dissociation of adsorbed MoOCl4 into adsorbed MoCl4 and O on H-precovered Mo(110) (5.3 H atoms per nm²), surface cell area 1.12 nm² by harmonic transition-state theory on optB88-vdW//rev-vdW-DF2 (remark: the same calculation in rev-vdW-DF2 missed its lab check on clean surfaces' barriers; an adsorbed state may be short-lived; it may split as it lands; the saddle has no imaginary mode on a rigid slab; may be too fast, as any rise to the separated fragments isn't counted) => log10 of the forward rate coefficient in s⁻¹ at 200 °C 12.5, log10 of the forward rate coefficient in s⁻¹ at 300 °C 12.5, log10 of the forward rate coefficient in s⁻¹ at 400 °C 12.5
reaction Rh(acac)(CO)2* → Rh(acac)(CO)* + CO* on Rh(111) precovered with 10.2 O per nm², 1.57 nm² cell, acac: acetylacetonate by harmonic transition-state theory on optB88-vdW//rev-vdW-DF2 (remark: the same calculation in rev-vdW-DF2 missed its lab check on clean surfaces' barriers; DFT didn't follow the whole path; may be too fast, as any rise to the separated fragments isn't counted) => log10 of the forward rate coefficient in s⁻¹ at 200 °C 8.0, log10 of the forward rate coefficient in s⁻¹ at 300 °C 8.8, log10 of the forward rate coefficient in s⁻¹ at 400 °C 9.4
the reaction Ru(Cp)* → Ru* + (Cp)* on Ru(0001) by harmonic transition-state theory on optB88-vdW//rev-vdW-DF2 (remark: the same calculation in rev-vdW-DF2 missed its lab check on barriers; DFT didn't follow the whole path) => log10 of the forward rate coefficient in s⁻¹ at 200 °C 2.0, log10 of the forward rate coefficient in s⁻¹ at 300 °C 3.6, log10 of the forward rate coefficient in s⁻¹ at 400 °C 4.8, log10(k_rev/s⁻¹) at 300 °C, per site at unit coverages 4.5
dissociation of adsorbed CCCC into adsorbed CCC and adsorbed C on the Si-terminated (112) surface of tetragonal MoSi2 by harmonic transition-state theory on r2SCAN+rVV10//rev-vdW-DF2 (remark: the same calculation in rev-vdW-DF2 missed its lab check on barriers) => log10 of the forward rate coefficient in s⁻¹ at 200 °C -4.4, log10 of the forward rate coefficient in s⁻¹ at 300 °C -1.2, log10 of the forward rate coefficient in s⁻¹ at 400 °C 1.1
bimolecular surface step ScBr2(ad) + Al(CH3CH(CH2)CH3)3Br(ad) → Sc(CH3CH(CH2)CH3)Br2(ad) + Al(CH3CH(CH2)CH3)2Br(ad) on the Al/Sc-terminated (111) facet of Al3Sc by harmonic transition-state theory on optB88-vdW//rev-vdW-DF2 (remark: the same calculation in rev-vdW-DF2 missed its lab check on barriers; the saddle is only one stage's, and another may be higher; DFT didn't follow the whole path) => log₁₀(k1/s⁻¹), forward step, per site with θ = 1 for each adsorbed reactant, T = 200 °C 7.1, log₁₀(k1/s⁻¹), forward step, per site with θ = 1 for each adsorbed reactant, T = 300 °C 8.2, log₁₀(k1/s⁻¹), forward step, per site with θ = 1 for each adsorbed reactant, T = 400 °C 9.0, log10(k_rev/s⁻¹) at 300 °C, per site at unit coverages 1.7
CH2CCHC* dissociation into CH2C* and CHC* on Ir(111) by harmonic transition-state theory on r2SCAN+rVV10//rev-vdW-DF2 (remark: the same calculation in rev-vdW-DF2 missed its lab check on barriers) => log10 of the forward rate coefficient in s⁻¹ at 200 °C -1.5, log10 of the forward rate coefficient in s⁻¹ at 300 °C 1.2, log10 of the forward rate coefficient in s⁻¹ at 400 °C 3.1, log10(k_rev/s⁻¹) at 300 °C, per site at unit coverages 1.6